{"formula": "β-Si3N4", "sg": "P63/m", "case": "P on N's site, 6h N site, charge +1, 1 unpaired electron, no free-carrier scattering, 1e20 defects/cm³, averaged over directions", "xc": "HSE06 (partly with r²SCAN force constants) + T-matrix and Boltzmann transport", "remark": "the same calculation in r2SCAN missed its lab check on dopants that give free carriers; the defect's scattering is probably a little low; leaves out scattering by the defect's spin or reorientation; this method makes the pure crystal's conductivity far too high; a defect's relative effect may be much too large", "reduction of the lattice thermal conductivity at 300 K [%]": 63}
{"formula": "H at an interstitial site in amorphous InGaZnO4 formed by cooling at 270 K/ps", "case": "-1 charge state, OH with O bonded to Zn (2.15 Å) and In×2 (2.18/2.37 Å), d(H···O) = 1.81 Å to the next O", "xc": "r2SCAN", "remark": "a learned potential made the glass; this method's wavenumbers just missed their lab check", "harmonic O-H stretch wavenumber [cm-1]": 3479, "O-H bond length [Å]": 0.977, "Bader charge of H [e]": 0.59}
{"formula": "the gas-phase dissociative electron attachment e⁻ + MoHF4 → MoHF3 + F⁻", "xc": "r²SCAN-D4//ωB97X-D3(BJ)", "remark": "not checked against measurements", "thermochemical threshold energy at 0 K [eV]": 0.82}
{"formula": "Cl2 adsorbed on a free monolayer of MoS2", "case": "coverage 0.72 per nm², intact", "xc": "rev-vdW-DF2//r²SCAN+rVV10", "remark": "not checked against measurements", "adsorption energy (negative if bound) [eV]": -0.27}
{"formula": "BuPO3H2 adsorbed on TiN(111), with a full layer of O in the places of the next N, and H on one O in three", "case": "molecularly adsorbed at 0.62 per nm²", "xc": "r²SCAN+rVV10", "remark": "an idealized termination", "net Bader charge on the adsorbate [e]": -0.02, "work function change on adsorption [eV]": 0.10}
{"formula": "the second transition state in the aqueous oxidation of the Si-Si bond of SiH(SiH3)2-SiH3 (a cluster model of silicon) by H2O2", "case": "3 further explicit waters, etchant at 1 mol/L, multistep oxidation; at this point: Si-O forms, Si-Si breaks, O-O breaks and H transfer", "xc": "B3LYP-D4/C-PCM", "Si-Si distance (bond to the leaving group) [Å]": 2.452, "magnitude of the imaginary frequency [cm-1]": 510, "Si-O distance (forming bond) [Å]": 2.576, "angle between the forming bond and the bond to the leaving group [degrees]": 43}
{"formula": "gas-phase reaction SiCl3(OtBu) → SiCl2(OtBu) + Cl", "xc": "ωB97M-V//PBE0-D3(BJ)", "bond dissociation enthalpy at 298 K [kJ/mol]": 476.3, "Gibbs energy of reaction at 298 K and 1 bar [kJ/mol]": 433, "Gibbs energy of reaction at 500 K and 1 bar [kJ/mol]": 403, "Gibbs energy of reaction at 700 K and 1 bar [kJ/mol]": 374}
{"formula": "amorphous mixed oxide of indium, gallium and zinc in the atomic proportions 1:3:2", "case": "O atom (neighbours Ga at 1.86 Å (which has 4 O), Zn at 1.94 Å (4 O), Zn at 1.94 Å (4 O), In at 2.40 Å (4 O); 3.21 Å from the defect) at an O vacancy holding one H (charge 0; as H on metal; the missing O was bonded to 2 In and 1 Ga; nearest metals In at 1.7 Å, In at 2.0 Å, Ga at 2.2 Å, Zn at 3.4 Å and Zn at 3.5 Å)", "xc": "r2SCAN", "remark": "a learned potential made the glass; this form is never the stable one in HSE06", "net s spin on the atom (in its PAW sphere) [electrons]": 0.007, "net p spin on the atom (in its PAW sphere) [electrons]": 0.054}
{"formula": "bare W(110)", "case": "HfCl4 adsorbed on a full inhibitor layer of butylamine (bound by BuNH2 → C4H10N* + ½ H2; 6.1 per nm²), 1.48 nm² cell, gas at 10 Pa", "xc": "transition-state theory on rev-vdW-DF2//r²SCAN+rVV10", "remark": "not checked against measurements; with estimated vibrations", "log10 of the equilibrium fractional coverage by the intact molecule, ignoring reactions (250 °C)": -10.6}
{"formula": "α-cristobalite SiO2(101) surface with 4.9 single silanol groups per nm²", "case": "band of the O-H stretch of OH bonded to Hf (the highest in wavenumber of 3 such; one mode per cell) at the reacting site before the step Hf-O-H* + SiH3(NiPr2) → Hf-O-SiH3* + HNiPr2 (earlier: HfCl4 binds at O-H and loses Cl as HCl, then H2O replaces the grafted group's Cl with OH, releasing HCl (three times)), supercell cross-section 1.6 nm²", "xc": "r²SCAN+rVV10", "mean length of the stretching bonds [Å]": 0.954, "Cartesian force constant between the bond's two atoms (along the bond) [eV/Å²]": 53.3}
{"formula": "gas-phase reaction Zn(C2H5)(hfac) → ZnH(hfac) + C2H4", "case": "hfac: hexafluoroacetylacetonate", "xc": "RPBE//PBE0-D3(BJ)", "remark": "the same calculation in ωB97M-V missed its lab check on main-group barriers", "activation enthalpy at 298 K (one step) [kJ/mol]": 194.4}
{"formula": "Ir(111) slab, initially bare, with Cl surface coverage of 11.8 atoms per square nanometre", "case": "0.76 nm^2 surface supercell", "xc": "r²SCAN+rVV10", "remark": "a rebuilt layer, which a real surface needn't reach; from a provisional projection", "mean ICOHP of the intact back bonds to Ir before the modification (surface Ir bonded to 1 Cl of the added atoms) [eV]": -1.53, "mean ICOHP of the intact back bonds to Ir after the modification (surface Ir bonded to 1 Cl of the added atoms) [eV]": -1.50}
{"formula": "polar orthorhombic ZrO2 with Ce substituting for 6.25% of the cations", "case": "ε = -1% (biaxial), (111) film, Zr30Ce2O64 SQS supercell, uniform P reversal, spacer and polar layers trading places", "xc": "LDA", "remark": "not checked against measurements", "switching barrier [meV per formula unit]": 24.4, "energy of the reversed state relative to the start, with the dopants left in place [meV per formula unit]": 0.0, "spontaneous polarization (half the charge switched along c) [μC/cm²]": 54.5}
{"formula": "reaction Ti(N(CH3)2)2Cl* + AlH(CH3)2Cl* → TiH(N(CH3)2)2Cl* + Al(CH3)2Cl* on Al-terminated Al3Ti(110)", "xc": "RPBE//rev-vdW-DF2", "remark": "only an estimate, as no saddle converged", "activation barrier from the separately adsorbed reactants [eV]": 0.69}
{"formula": "gaseous Se(OH)⁺", "case": "triplet, cation of: hydroxoselenium", "xc": "PBE0-D3(BJ)//ωB97X-D3(BJ)", "remark": "the singlet is spin-contaminated, so the true gap is probably about twice this", "electronic energy of the singlet relative to the triplet [eV]": 0.30}
{"formula": "dinickel silicide (Ni2Si)", "sg": "#62", "case": "aluminum-for-silicon substitution (Al_Si)", "xc": "PBEsol", "remark": "not checked against measurements", "formation energy relative to that of Al's most stable site (extreme Ni-rich limit, where a native defect costs no energy) [eV]": 0.00, "formation energy relative to that of Al's most stable site (extreme Si-rich limit, where a native defect costs no energy) [eV]": 0.81, "formation energy relative to that of Al's most stable site (chemical potentials midway between their two extremes) [eV]": 0.00}